Calculations on Sb4SeTe5 (C2/m) with PET-MAD-S 1.6 (machine-learned potential) (remark: without LO-TO splitting) yield a maximum zone-center phonon frequency (no LO-TO splitting) of 180 cm-1.

Calculations on monoclinic S2Se4Sn3 (C2/m, monoclinic) with PET-OMat-S+D3(BJ) (machine-learned potential) (remark: without LO-TO splitting) yield a maximum zone-center phonon frequency (no LO-TO splitting) of 294 cm-1.